Crystal	Functional	Remark	0 K thermochemical threshold energy [eV]
the gas-phase dissociative electron attachment e⁻ + SbS2 → SbS⁻ + S	B2GP-PLYP-D3(BJ)//ωB97X-D3(BJ)	not checked against measurements	0.73